First-principles data

- diffusion of the Si vacancy along the coincidence interface of B20 CoSi(001) with bcc Ta(110), matched at 6:15 surface cells, rotated by 1°, Ta strained by 2.7% and -3.2%: RPBE (remark: the same calculation in r2SCAN missed its lab check; an idealized interface; not relaxed in its magnetic state; the interface was relaxed in a higher electronic state) segregation energy of the defect from the CoSi lattice interior (negative = trapped at the boundary) -1.23 eV